First-principles data

* bare Ru(0001) surface, reaction C8H17S* → C8H16 + SH* at a full inhibitor layer of 1-octanethiol (bound by OctSH → C8H17S* + ½ H2; 5.7 per nm²), 1.57 nm² periodic slab model: r²SCAN+rVV10 Bader charge of the reacting S atom at the transition state -0.54 e, Bader charge of the reacting H atom at the transition state 0.17 e
* bare Cu(111) surface, reaction C2H5S2* → C2H4S + SH* at a full inhibitor layer of 1,2-ethanedithiol (bound by ethanedithiol → C2H5S2* + ½ H2; 6.1 per nm²), 1.48 nm² periodic slab model: r²SCAN+rVV10 (remark: its electronic state is in doubt) Bader charge of the reacting S atom at the transition state -0.70 e, Bader charge of the reacting H atom at the transition state 0.16 e